Calculated properties

When a Mo atom (in F5Mo; bonded to 5 F, and to Ir of the surface) of the adsorbed product of the step MoF6 → MoF5* + F* on uncovered (111) face of iridium (surface coverage 0.98 nm⁻²) is calculated with r2SCAN ΔSCF on r2SCAN+rVV10 geometries (remark: its lab check passed, but had no case like this; its calibration, in a metal, may not carry over; the product may have lower forms; less sure for a transition metal in a compound), the Mo 3d5/2 XPS peak position on a Fermi-referenced binding-energy scale calibrated with one measured line is 230.57 eV.
We ran RPBE on rescaled r2SCAN geometries on O trapped at a vacancy in Mo [Im-3m] (O next to 5 Mo, including the vacancy's formation, O taken from H2O with release of H2) (remark: not checked against measurements) and found that its dissolution energy neglecting zero-point vibrations is 2.85 eV and its solution energy including r2SCAN zero-point energy is 2.63 eV.
We ran RPBE//r2SCAN+rVV10 on the reaction AlI* + F* + HI(g) → AlI2* + HF(g) at a top Al atom (originally bonded to 5 F) on a-AlF3 (A = 1.39 nm² per surface cell) (remark: not checked against measurements; one site of one small amorphous model) and found that its ΔE of ligand uptake is 0.73 eV.
When an O atom (neighbours Ga at 1.82 Å (which has 4 O), Zn at 1.92 Å (4 O), Zn at 1.93 Å (4 O); 2.99 Å from the defect) at an O vacancy (charge 0; the missing O was bonded to 4 Zn; nearest metals Zn at 1.5 Å, Zn at 1.5 Å, Zn at 1.8 Å, Ga at 2.9 Å and Zn at 3.0 Å) in amorphous ternary oxide containing gallium and zinc in a mole ratio of 1 to 2 is calculated with r2SCAN ΔSCF (remark: not checked against measurements; a learned potential made the glass), the O 1s BE shift vs. mean O BE of the defect-free film is -0.67 eV.